{"formula": "interstitial H near the interface of Al2O3 on cation-terminated In0.5Ga0.5As(001)", "case": "4.4 Å into the amorphous Al2O3 from interface 1, the upper cation-terminated (001) face of In0.5Ga0.5As against Al2O3, bonded to 1 O at charge +1, bonded to 1 Al at charge -1", "xc": "HSE06 hybrid DFT", "remark": "one site in one model; one charge is only metastable; this method missed its lab check", "0/-1 trap level above the In₀.₅Ga₀.₅As valence band edge [eV]": -0.69, "depth of the (0/-1) level below the In₀.₅Ga₀.₅As conduction band minimum [eV]": 1.21, "0/-1 trap level above the valence band edge of amorphous Al₂O₃ [eV]": 1.48, "depth of the (0/-1) defect level below the conduction band edge of amorphous Al₂O₃ [eV]": 3.96}